We ran r²SCAN+rVV10 on RbAuH2F8 in C2/m and found that its zz component of the Rb electric-field-gradient tensor in its principal axis system is 4.54 ×10²¹ V/m², its quadrupole asymmetry parameter for rubidium is 0.87, its modulus of the rubidium nuclear quadrupole coupling e²Qq/h is 14.6 MHz, its highest Rb NQR frequency is 8.20 MHz, its zz component of the H electric-field-gradient tensor in its principal axis system is 3.61 ×10²¹ V/m² and its quadrupole asymmetry parameter for hydrogen is 0.00.